Calculated properties

alpha-Al2O3 (space group R-3c), C on O's site next to N on O's site, charge +2, spin 1/2, about C1 symmetry; HSE06; sum of Al atomic spin populations: 0.14 electrons; sum of C atomic spin populations: 0.54 electrons; sum of N atomic spin populations: 0.14 electrons; sum of O atomic spin populations: 0.17 electrons
w-aluminium nitride, P-for-N substitution, charge +3, spin 1/2, about C1 symmetry; r2SCAN on HSE06 geometries (remark: a lower, rearranged state exists); sum of Al atomic spin populations: 0.14 electrons; sum of N atomic spin populations: 0.36 electrons; sum of P atomic spin populations: 0.50 electrons